Computed values

## gaseous AlS, name: aluminium monosulfide
binary-encounter-Bethe (BEB) theory on Hartree-Fock orbitals with an ωB97M-V threshold results
remark: not checked against measurements
total electron-impact ionization cross section at 10 eV: 0.378 Å²
total electron-impact ionization cross section at 12 eV: 1.56 Å²
total electron-impact ionization cross section at 15 eV: 3.31 Å²
total electron-impact ionization cross section at 20 eV: 5.40 Å²
total electron-impact ionization cross section at 30 eV: 7.45 Å²
total electron-impact ionization cross section at 50 eV: 8.30 Å²